Simulation summary

Crystal & Case & Method & Remark & Result \\
\hline
SnO₂ with an amorphous structure & one H2O molecule, at one cell's lowest site, centred 1.99 Å from the nearest atom of the undisturbed glass, closest contact H to O 1.45 Å, at rest & r²SCAN+rVV10 & a learned potential made the glass; for the intact gas, which may also react with the glass & Bader charge of the molecule -0.02 e; longest bond length in the molecule 1.024 Å; largest displacement of an atom of the glass 0.72 Å; strain energy of the glass 1.05 eV \\
TiSi₂O₆ with an amorphous structure & one NH3 molecule, at one cell's bottleneck, in a ring of 1 Ti, 7 Si and 8 O atoms, centred 1.71 Å from the nearest atom of the undisturbed glass, closest contact H to O 1.98 Å, at the transition state & r²SCAN+rVV10 & a learned potential made the glass; a lower path may be missing & Bader charge of the molecule 0.03 e; longest bond length in the molecule 1.020 Å; largest displacement of an atom of the glass 1.14 Å; strain energy of the glass 0.64 eV \\
a-SiOₓ (x = 1.5, Si₄₄O₆₆ model) & one N2 molecule, at one cell's lowest site, centred 3.11 Å from the nearest atom of the undisturbed glass, closest contact N to O 3.08 Å, at rest & r²SCAN+rVV10 & the glass is a bond-switching model & Bader charge of the molecule -0.01 e; bond length in the molecule 1.112 Å; largest displacement of an atom of the glass 0.05 Å; strain energy of the glass 0.00 eV \\